DFT results

With DFT (r2SCAN), we obtain for chromatite (calcium chromate) (at T = 600 K) a heat-carrier mean free path (median) of 8.5 nm, a median group velocity of heat-carrying phonons of 3.3 km s⁻¹ and a κ-weighted median phonon relaxation time of 2.3 ps.